Computed values

OH-terminated amorphous HfO2 (6.7 OH nm⁻²), reaction HfCl4 → HfCl3* + Cl* at a full inhibitor layer of pinacolborane (bound by HBpin + H* → BC6H12O2* + H2; 3.3 per nm²), 1.19 nm² cell by rev-vdW-DF2//r2SCAN+rVV10 (remark: not checked against measurements; one patch of a glass that a learned potential made; the top may be a constrained point on the way into the layer) -> transition-state energy relative to the separated reactants 3.03 eV, shift of the transition-state energy by the inhibitor, inhibited less uninhibited surface, each at its best site 4.79 eV
bare (100) face of TiN, reaction RuCpEt(CO)2 → Ru(C5H5)Et(CO)* + CO* (RuCpEt(CO)2 = dicarbonyl(cyclopentadienyl)(ethyl)ruthenium) at a full inhibitor layer of aniline (bound by aniline → C6H6N* + ½ H2; 4.5 per nm²), less one molecule per cell,, 1.78 nm² cell by optB88-vdW//r2SCAN+rVV10 (remark: not checked against measurements; from a constrained structure, not a true saddle) -> transition-state energy relative to the separated reactants 1.12 eV, activation barrier from the adsorbed state 2.12 eV, shift of the transition-state energy by the inhibitor, inhibited less uninhibited surface, each at its best site 1.62 eV
bare copper(111), reaction Si2Cl6 → Si2Cl5* + Cl* at a full inhibitor layer of aniline (bound by aniline → C6H6N* + ½ H2; 5.4 per nm²), 1.48 nm² cell by optB88-vdW//r2SCAN+rVV10 (remark: not checked against measurements; a surface atom is drawn up, over an unknown barrier; from a constrained structure, not a true saddle; its electronic state is in doubt) -> transition-state energy relative to the separated reactants 3.27 eV, activation barrier from the adsorbed state 3.78 eV, shift of the transition-state energy by the inhibitor, inhibited less uninhibited surface, each at its best site 3.14 eV
OH-terminated amorphous SiO2 (4.1 OH nm⁻²), reaction O-H* + MoCl5 → O-MoCl4* + HCl at a full inhibitor layer of octylphosphonic acid (bound by OctPO3H2 + OH* → PC8H18O3* + H2O; 4.1 per nm²), less one molecule per cell,, 1.45 nm² cell by HSE06-D3(BJ)//r2SCAN+rVV10 (remark: not checked against measurements; an unconfirmed saddle; one patch of a glass that a learned potential made; the reference layer relaxed to a lower form; the slab has a lower form) -> transition-state energy relative to the separated reactants 0.47 eV, activation barrier from the adsorbed state 1.34 eV, shift of the transition-state energy by the inhibitor, inhibited less uninhibited surface, each at its best site 0.98 eV
bare tungsten(110), reaction HfCl4 → HfCl3* + Cl* at a full inhibitor layer of butylsilane (bound by SiH3(nBu) → SiC4H11* + ½ H2; 4.7 per nm²), 1.48 nm² cell by optB88-vdW//r2SCAN+rVV10 (remark: not checked against measurements; from a constrained structure, not a true saddle; other bonds change too; the top may be a constrained point on the way into the layer) -> transition-state energy relative to the separated reactants 1.04 eV, shift of the transition-state energy by the inhibitor, inhibited less uninhibited surface, each at its best site 3.48 eV
Ru(0001), with a quarter layer of O in hcp hollows (2×2), reaction Ru(EtCp)2 → C14H17Ru* + H* (by C-H scission, with the H going to the surface's O; Ru(EtCp)2 = bis(ethylcyclopentadienyl)ruthenium) at a full inhibitor layer of aniline (bound by aniline → C6H6N* + ½ H2; 4.0 per nm²), less one molecule per cell,, 1.76 nm² cell by optB88-vdW//r2SCAN+rVV10 (remark: not checked against measurements; an unconfirmed saddle) -> transition-state energy relative to the separated reactants 0.18 eV, activation barrier from the adsorbed state 1.26 eV, shift of the transition-state energy by the inhibitor, inhibited less uninhibited surface, each at its best site 0.89 eV